(110) Nb₅Mn₄Ru surface in P4/mmm, no. 123, film thickness 6.5 Å | HISS (remark: doubtful: it includes the strain energy of another functional's geometry) | surface energy σ 1.5 J m⁻²
MnGe in P6/mmm, (10-10) surface, 7.2 Å film | hybrid DFT (HSE06) (remark: doubtful: it includes the strain energy of another functional's geometry) | surface energy σ 0.7 J m⁻²
(100) KBa₂BiO₅ surface in Immm, no. 71, film thickness 8.6 Å | DFT (r2SCAN) | surface energy σ 0.6 J m⁻²
(112̄0) Mg₃Ga surface in P6̄m2, no. 187, film thickness 9.5 Å | MACE-MPA-0 (machine-learned potential) | surface energy σ 0.7 J m⁻²